compound, symmetry, method, calculated band gap [eV], experiment
CsCu2TcBr8, C2/m, hybrid DFT (HSE06), 0.32, -
KSrCeCl6, P-31c, r²SCAN+U, 2.17, -
Sr6AsS4, Cmcm, hybrid DFT (HSE06), 0.20, -
Cs2NbSBr5, I4mm, hybrid DFT (HSE06), 2.31, -
ZrO2, C2/m, hybrid DFT (HSE06), 6.03, ZrO2 (phase not stated): band gap = 5.8 eV (gate oxide)
ScMn6P4, P-6m2, DFT (r2SCAN), 0.00, -
CaCuScTe2S, Cmcm, hybrid DFT (HSE06), 0.98, -
Co2RuInN, P4/mmm, hybrid DFT (HSE06), 0.00, -
RbH3Te, Pnnm, hybrid DFT (HSE06), 1.32, -
Sr2ZrVO6, P-1, r²SCAN+U, 1.02, -
C17H10ClF4N3, P-1, hybrid DFT (HSE06), 3.86, -
CsTiSeS2, P-1, hybrid DFT (HSE06), 1.79, -